InAl3N2P2 [P3m1] / r2SCAN+SOC / E_form -0.56 eV/atom
Cd3Al2GaSb3Te3 [Cm] / GGA-PBEsol / E_form -0.23 eV/atom
HfTiMo2 [P4/mmm] / PET-OMAD-S (machine-learned potential) / E_form -0.01 eV/atom
monoclinic Co4Ir2Ni3 [C2/m] / PET-OMat-S (machine-learned potential) / E_form 0.03 eV/atom
orthorhombic MgHg2Cd2S5 [Imm2] / DFT-LDA (remark: doubtful: it includes the strain energy of another functional's geometry) / E_form -0.65 eV/atom
InB4PSb3As [P1] / optB86b-vdW (remark: doubtful: it includes the strain energy of another functional's geometry) / E_form 0.29 eV/atom
monoclinic Lu2AlSn3O6 [C2/m] / MS-PBEl (remark: doubtful: it includes the strain energy of another functional's geometry) / E_form -2.22 eV/atom
trigonal InAl3N2As2 [P3m1] / GGA-PBEsol / E_form -0.39 eV/atom